Relaxed structures from a DFT study of these cases:
- an O vacancy with added H near the interface of amorphous Al2O3 on amorphous SiO2
- an O vacancy near the interface of amorphous Al2O3 on amorphous SiO2

They can include metastable forms and reference structures, such as a clean host or a free molecule. Learned potentials proposed many of the starting structures, and made any amorphous part.

A periodic cell (Al52O148Si35), relaxed in r2SCAN:
235
Lattice="11 0 0 0 11 0 0 0 24.3453" pbc="T T T"
Al 5.431 1.036 0.113
Al 2.547 2.918 0.091
O 2.955 6.396 0.153
O 1.067 1.998 0.31
Si 7.176 7.457 0.271
Si 8.924 5.166 0.423
O 4.253 8.8 0.365
O 4.109 2.147 0.472
O 2.378 10.364 0.526
Al 6.052 4.895 0.601
Al 0.853 0.267 0.71
Al 10.553 2.843 0.836
O 9.53 1.527 1.189
O 7.683 4.375 1.163
Al 9.955 7.753 1.159
O 8.191 8.344 1.225
O 6.121 6.645 1.274
Al 3.813 10.164 1.541
O 9.593 6.064 1.639
O 1.999 8.06 1.637
O 5.223 0.206 1.713
O 2.676 3.701 1.715
Al 2.483 6.386 1.907
O 5.464 4.101 2.023
Al 4.204 2.947 2.152
O 10.946 3.592 2.386
O 10.669 8.508 2.494
O 0.677 10.901 2.468
Al 8.57 1.276 2.571
Al 7.709 9.103 2.833
Al 1.374 9.244 2.795
O 7.568 10.828 2.784
O 1.249 5.596 2.872
Al 7.143 4.076 3.017
Al 10.35 5.176 3.004
Al 5.542 6.733 3.048
O 7.129 2.256 3.089
Al 1.566 3.74 3.124
O 3.768 6.514 3.189
O 3.171 9.959 3.15
Al 5.96 0.869 3.264
O 4.427 2.004 3.62
O 6.334 8.227 3.56
O 8.774 4.433 3.669
Al 0.372 0.869 3.908
O 1.615 2.083 3.923
O 9.666 1.392 3.97
O 6.273 5.413 3.993
O 8.737 8.451 4.074
Al 10.43 7.958 4.266
O 2.788 4.118 4.374
O 10.288 6.222 4.416
O 1.155 8.54 4.373
Al 3.866 10.33 4.742
O 5.59 10.888 4.722
Al 3.018 5.81 4.75
Al 3.127 2.399 4.983
Al 7.448 8.099 5.315
Al 9.116 5.14 5.353
O 0.344 10.902 5.437
Al 9.414 2.33 5.456
O 3.014 0.627 5.607
O 10.718 3.479 5.564
O 3.466 8.855 5.652
Al 6.137 5.795 5.813
O 7.899 6.391 5.769
O 4.324 5.593 5.874
O 8.205 3.52 5.998
Al 1.713 8.444 6.017
O 7.997 9.787 6.019
O 1.942 6.636 6.056
O 5.915 7.574 6.199
O 10.438 8.435 6.158
Al 6.581 10.847 6.25
Al 9.766 10.294 6.351
Al 1.631 0.262 6.636
O 9.477 1.101 6.708
O 3.344 3.007 6.737
O 10.031 5.518 6.924
Al 4.589 8.451 6.943
O 6.013 4.457 7.107
O 6.785 1.339 7.187
Al 7.067 3.09 7.226
Al 10.827 4.001 7.218
O 5.499 9.916 7.202
Al 4.248 4.479 7.308
Al 10.104 7.176 7.364
O 1.784 9.674 7.456
Al 1.902 6.029 7.728
O 1.165 1.525 7.768
O 1.393 4.354 7.9
O 10.173 10.32 8.117
Al 10.378 1.194 8.373
Al 2.35 2.85 8.357
O 9.987 3.009 8.428
O 3.514 5.841 8.388
O 0.594 7.074 8.383
O 8.966 7.785 8.565
O 4.038 8.761 8.675
O 7.456 10.144 8.778
O 8.166 5.176 8.946
Al 7.104 0.894 8.989
Al 5.766 9.516 8.984
O 7.09 2.859 9.106
O 4.061 3.565 9.06
Al 8.996 9.465 9.085
Al 2.568 9.601 9.095
Al 7.722 6.769 9.333
O 5.503 0.305 9.55
Al 8.818 3.716 9.554
O 6.276 7.82 9.577
O 8.747 1.158 9.812
O 2.86 0.144 9.933
Al 5.625 3.521 9.926
O 1.766 2.818 10.114
Al 0.485 7.221 10.116
O 0.115 0.683 10.202
Al 3.714 5.344 10.157
O 5.515 5.186 10.434
O 1.796 8.543 10.446
O 1.867 6.077 10.538
O 9.36 9.756 10.75
Si 9.673 0.307 10.904
Al 4.465 0.603 10.938
Al 1.68 1.2 10.904
O 9.753 3.932 11.032
O 4.078 7.044 11.04
O 7.78 6.783 11.119
Al 5.901 6.858 11.233
O 5.396 2.378 11.282
O 10.322 7.217 11.33
Si 2.576 7.394 11.382
Al 1.37 3.8 11.584
O 3.182 4.233 11.833
O 5.429 10.65 12.049
O 3.089 1 12.136
O 7.46 3.748 12.1
Si 8.986 7.015 12.188
O 9.597 0.794 12.425
O 0.785 2.195 12.352
Si 9.01 4.172 12.459
Si 6.21 2.897 12.648
O 0.796 4.929 12.765
O 2.063 7.343 12.884
O 5.918 8.032 12.878
O 5.907 6.508 13.006
O 9.061 5.654 13.059
O 8.573 8.208 13.201
Si 10.463 1.86 13.293
O 6.72 1.586 13.416
Si 3.626 4.065 13.433
Si 5.919 0.157 13.481
O 5.234 3.873 13.493
O 9.587 3.173 13.573
Si 1.554 5.989 13.695
Si 3.181 1.109 13.781
Si 7.152 8.498 13.916
O 3.013 2.696 14.083
O 2.941 5.29 14.249
O 6.898 10.077 14.161
O 4.58 0.527 14.339
O 2.035 0.196 14.44
O 10.732 1.245 14.746
O 0.531 6.544 14.789
O 7.093 7.767 15.332
Si 0.914 0.519 15.561
Si 10.879 6.566 16.251
O 0.395 10.202 16.288
O 9.716 5.455 16.453
O 10.183 7.994 16.572
O 1.556 1.484 16.652
Si 6.846 7.887 16.918
O 5.339 7.387 17.204
O 1.094 6.331 17.274
Si 10.649 9.302 17.395
O 7.094 9.456 17.361
O 8.112 1.233 17.616
O 1.701 3.817 17.61
O 7.715 6.746 17.659
Si 8.78 5.546 17.785
O 3.125 8.357 17.928
Si 1.778 2.274 18.017
O 8.123 4.054 17.963
O 9.446 10.078 18.111
Si 7.946 10.647 18.118
Si 1.845 5.289 18.232
O 3.4 5.744 18.261
Si 4.181 7.174 18.276
Si 7.963 2.565 18.599
O 0.618 8.88 18.604
O 3.239 1.958 18.651
O 9.736 6.076 18.985
Si 2.148 8.996 19.039
O 0.691 1.795 19.142
O 6.478 2.339 19.235
O 2.524 10.536 19.217
O 7.261 10.827 19.587
O 1.11 5.238 19.682
Si 3.281 0.822 19.807
O 9.027 2.49 19.842
O 4.743 7.33 19.807
O 4.78 0.449 20.153
Si 6.284 1.004 20.155
Si 10.681 5.764 20.264
O 2.382 8.157 20.395
Si 0.782 1.455 20.745
O 2.38 1.33 21.077
O 9.737 4.756 21.094
Si 3.726 7.552 21.058
O 0.003 0.132 21.222
Si 9.569 3.185 21.218
O 0.044 6.889 21.32
O 0.058 2.639 21.562
O 6.573 1.401 21.665
O 3.437 6.206 21.878
O 4.365 8.637 22.07
O 9.942 9.001 22.082
O 8.541 2.892 22.419
Si 10.123 10.547 22.472
O 8.689 0.274 22.61
Si 0.046 7.904 22.559
Si 7.722 1.548 22.782
O 1.542 8.408 22.901
O 2.592 4.092 23.212
Si 3.51 5.402 23.277
Si 5.122 9.201 23.349
O 5.187 10.771 23.332
O 6.53 8.41 23.527
O 5.055 5.01 23.587
O 7.995 6.237 23.903
O 10.826 10.559 23.907
O 10.509 7.319 23.966
O 6.966 1.741 24.188
O 10.018 4.188 24.2
Al 2.466 8.444 24.33
